Calculated properties

crystal & case & functional & shortest Br-H···O hydrogen bond length, from adsorbate H to acceptor O [Å] & largest Δd(Br-H) on adsorption [Å] \\
\hline
HBr adsorbed on α-cristobalite SiO2(101) with 4.9 Si-CH3 per nm² & coverage 0.61 per nm², intact & r2SCAN+rVV10 & 1.92 & 0.023 \\